MACE-MPA-0 (machine-learned potential) gives LiAgZnGeTe4 (I-4, #82) a formation energy of -0.4 eV per atom.
RPA@r²SCAN gives Sc2AlN3 (P-3m1, #164) a formation energy of -1.8 eV per atom.
DFT-HSE06 predicts that CaCdO2 (P3_121, #152) has a formation energy of -1.9 eV per atom.
MACE-MPA-0+D3(BJ) (machine-learned potential) gives Cs3Au2Br (Immm, #71) a formation energy of -0.8 eV per atom.
r²SCAN+D3(BJ) predicts that Cs2Na2OI2 (I4/mmm, #139) has a formation energy of -1.6 eV per atom.
DFT-r2SCAN gives ordered Sn0.4Si0.2Ge0.4 (R3m, #160) a formation energy of 0.1 eV per atom.
PBEsol+D3(BJ)-ATM gives CsTaF6 (Fm-3m, #225) a formation energy of -3.2 eV per atom.
r²SCAN+SOC predicts that Ti4AsInN2 (P-6m2, #187) (remark: doubtful: it includes the strain energy of another functional's geometry) has a formation energy of -1.3 eV per atom.
DFT-PBEsol gives YSbO4 (Cmmm, #65) a formation energy of -2.4 eV per atom.
DFT-HSE06 gives ZrRhCoAl (F-43m, #216) (remark: not the ground state) a formation energy of -1.0 eV per atom.
DFT-r2SCAN predicts that ordered TaSi0.5Ge0.5 (Cmmm, #65) has a formation energy of -0.1 eV per atom.
r²SCAN+rVV10 predicts that Ra2YMoO6 (Fm-3m, #225) has a formation energy of -3.1 eV per atom.